1T-HfSe2 [P-3m1], sheet, 4 layers; LDA+SOC; electron affinity (EA) 5.33 eV
rhombohedral HfS$_2$ [R$\bar{3}$m, no. 166], isolated sheet, number of layers: 1; LDA; electron affinity (EA) 5.41 eV
CaPtH4 [Immm], (100) surface, 5.8 Å film; HISS+SOC; electron affinity (EA) 3.16 eV
tetragonal Zn$_2$GeTe$_4$ (101) surface [I$\bar{4}$2m, no. 121], 16.0 Å thick film; HSE06; electron affinity (EA) 4.08 eV
In3GaSe4 [Pm], sheet, 1 layer; HSE06@PBE (remark: doubtful); electron affinity (EA) 4.09 eV
rhombohedral RbEuS$_2$ (11$\bar{2}$0) surface [R$\bar{3}$m, no. 166], 4.1 Å thick film; PBEsol; electron affinity (EA) 4.40 eV
monoclinic RhSbSe$_4$ [C2/m, no. 12], isolated sheet, thickness of 2 layers; N12; electron affinity (EA) 4.50 eV
NaO2Cl [C2/c], (100) surface, 14.5 Å film; HSE06; electron affinity (EA) 1.62 eV
trigonal SrFeO$_6$I (11$\bar{2}$0) surface [P312, no. 149], 7.8 Å thick film; PBEsol (remark: not the ground state; doubtful: the cell isn't fully relaxed); electron affinity (EA) 5.63 eV
monoclinic Rb$_2$HOCl (010) surface [P2$_1$/m, no. 11], 8.8 Å thick film; PBEsol; electron affinity (EA) 1.45 eV
trigonal BaMg$_2$P$_2$O$_8$ (10$\bar{1}$1) surface [P$\bar{3}$, no. 147], 8.0 Å thick film; PBEsol; electron affinity (EA) 1.91 eV
HgIn4As4Se [R3m], (11-20) surface, 4.3 Å film; AM05; electron affinity (EA) 3.36 eV
rhombohedral LaOH (11$\bar{2}$0) surface [R$\bar{3}$m, no. 166], 6.0 Å thick film; HSE06; electron affinity (EA) 1.06 eV
Ruddlesden-Popper Sr$_2$TiO$_4$ (100) surface [I4/mmm, no. 139], 9.7 Å thick film; LDA; electron affinity (EA) 2.51 eV
Ga2AlSb3 [P63mc], (10-10) surface, 7.5 Å film; HISS+SOC; electron affinity (EA) 3.88 eV
monoclinic In$_2$Ga$_6$Se$_7$S [Cm, no. 8], isolated sheet, thickness of 2 layers; HSE06+D3 (remark: doubtful); electron affinity (EA) 3.69 eV